crystal	symmetry	system	method	remark	result
4H-silicon carbide	-	Sc at the Si position next to vanadium at the Si position, charge-state-specific ground-state geometry	DFT-HSE06	its two charges lie on unlike sites or axes; a charge isn't stable at this strain; not checked against measurements	CTL (+1/0) referenced to the valence band edge, +2% in-plane biaxial strain on (001) -0.097 eV
CuAu-I ordered InGaAs₂	P4̄m2	Sb_Ga center, chemically ordered alloy, most stable configuration at every charge state	DFT-HSE06	a charge isn't stable at this strain; not checked against measurements	CTL (+2/+1) referenced to the valence band edge, +2% in-plane biaxial strain on (001) 0.504 eV
ZrSiO4	I41/amd	La on Zr's site next to Y on Zr's site, in its lowest form at each charge	DFT-HSE06	the supercell may bias an open shell's anisotropy; it may have changed its form; not checked against measurements	CTL (+1/0) referenced to the valence band edge, +2% in-plane biaxial strain on (001) 0.258 eV
θ-Al2O3	C2/m	Ga on Al's site next to a vacancy of O, in its lowest form at each charge	DFT-HSE06	the supercell may bias an open shell's anisotropy; a charge isn't stable at this strain; not checked against measurements	CTL (0/-1) referenced to the valence band edge, +2% in-plane biaxial strain on (001) 6.245 eV
HZO	Pc	W_Hf-Y_Zr associate, chemically ordered alloy, most stable configuration at every charge state	DFT-HSE06	the supercell may bias an open shell's anisotropy; it may have changed its form; not checked against measurements	CTL (+1/0) referenced to the valence band edge, +2% in-plane biaxial strain on (001) 3.342 eV
wurtzite aluminum nitride	-	Mg_Al-Y_Al associate, charge-state-specific ground-state geometry	DFT-HSE06	a charge isn't stable at this strain; not checked against measurements	CTL (+1/0) referenced to the valence band edge, +2% in-plane biaxial strain on (001) -0.088 eV